Computed values

Li$_{2}$Sn(OH)$_{6}$·2H$_{2}$O (P2$_{1}$/c) was studied in r²SCAN+rVV10, where its mass density equals 2.75 g cm⁻³, its ΔE vs. competing phases equals -9 meV atom⁻¹ and its energy of cohesion equals 3.91 eV per atom.

Rh3Sn2Bi (P6/mmm) was studied in r2SCAN, where its mass density equals 10.53 g cm⁻³, its ΔE vs. competing phases equals 16 meV atom⁻¹, its energy of cohesion equals 4.57 eV per atom and its total DOS at the Fermi energy equals 0.29 per eV per atom.

Within PBEsol, Ba$_{2}$Pd (P4/mmm) is found to have a mass density of 5.11 g cm⁻³ and a total DOS at the Fermi energy of 0.69 per eV per atom.

Within r2SCAN, MoN$_{4}$W (P$\bar{6}$m2) is found to have a mass density of 9.81 g cm⁻³, a ΔE vs. competing phases of 71 meV atom⁻¹ and an energy of cohesion of 5.84 eV per atom.

C$_{2}$Hf$_{3}$N$_{2}$Sr (R$\bar{3}$m) was studied in r2SCAN, where its mass density equals 10.49 g cm⁻³, its ΔE vs. competing phases equals 40 meV atom⁻¹, its energy of cohesion equals 7.03 eV per atom and its total DOS at the Fermi energy equals 0.10 per eV per atom.

Within r2SCAN, BaFeO$_{3}$ (I4/mmm) is found to have a mass density of 6.45 g cm⁻³, a ΔE vs. competing phases of 58 meV atom⁻¹, an energy of cohesion of 5.25 eV per atom and a total DOS at the Fermi energy of 0.11 per eV per atom. Experimentally, BaFeO3 (perovskite type) has a density of 6.303 g/cm³ (X-ray cell volume).

Within PBEsol, rutile-type zirconia is found to have a mass density of 5.37 g cm⁻³ and a ΔE vs. competing phases of 76 meV atom⁻¹. In experiments on ZrO2 (baddeleyite, P21/c), the density is 5.89 g/cm³.

Within r2SCAN, MnO$_{15}$Pb$_{5}$Ti$_{4}$ (P4) is found to have a mass density of 7.91 g cm⁻³ and an energy of cohesion of 5.51 eV per atom.

Within r2SCAN, Sc2TiN3 (Immm) is found to have a mass density of 4.68 g cm⁻³, a ΔE vs. competing phases of 12 meV atom⁻¹, an energy of cohesion of 6.61 eV per atom and a total DOS at the Fermi energy of 0.24 per eV per atom.

Ir$_{3}$MgRu$_{2}$ (P$\bar{6}$2m) was studied in r2SCAN, where its mass density equals 15.67 g cm⁻³, its ΔE vs. competing phases equals 180 meV atom⁻¹, its energy of cohesion equals 5.96 eV per atom and its total DOS at the Fermi energy equals 0.89 per eV per atom.

Within r2SCAN, MnBe2As2 (P-3m1) is found to have a mass density of 4.74 g cm⁻³, an energy of cohesion of 3.57 eV per atom and a total DOS at the Fermi energy of 0.014 per eV per atom.

Within r2SCAN, Ca$_{2}$O$_{7}$Rb$_{10}$ (C2) is found to have a mass density of 3.55 g cm⁻³, a ΔE vs. competing phases of 91 meV atom⁻¹ and an energy of cohesion of 3.08 eV per atom.

Within r2SCAN, Hf$_{3}$NbNi$_{2}$ (Fd$\bar{3}$m) is found to have a mass density of 11.92 g cm⁻³, an energy of cohesion of 6.03 eV per atom and a total DOS at the Fermi energy of 0.895 per eV per atom.

Within r2SCAN, Ir2MgRhRu2 (P4mm) is found to have a mass density of 13.89 g cm⁻³, a ΔE vs. competing phases of 137 meV atom⁻¹, an energy of cohesion of 5.73 eV per atom and a total DOS at the Fermi energy of 0.84 per eV per atom.

zinc-blende scandium nitride (F$\bar{4}$3m) was studied in r2SCAN, where its mass density equals 3.39 g cm⁻³ and its energy of cohesion equals 6.24 eV per atom. Experimentally, ScN (cubic, Fm-3m) has a density of 4.21 g/cm³ (theoretical (fully dense) density). Experimentally, ScN (rock-salt, Fm-3m) has a cohesive energy of 6.7 eV per atom.

Mo$_{2}$Tc$_{3}$V$_{3}$ (Pmmm) was studied in revTPSS, where its mass density equals 9.48 g cm⁻³ and its total DOS at the Fermi energy equals 0.43 per eV per atom.